Computed values

When ordered MgS$_{0.5}$Te$_{0.5}$ (No. 156) (biaxial ε$_{∥}$ = +1%, (0001) plane) is calculated with GGA-PBEsol, the strain component in the direction normal to (0001) is -1.155 %.
We ran rev-vdW-DF2 on NbWSe$_{2}$Te$_{2}$ (No. 156) (biaxial ε$_{∥}$ = -3%, (0001) plane) and found that its strain component in the direction normal to (0001) is 1.336 %.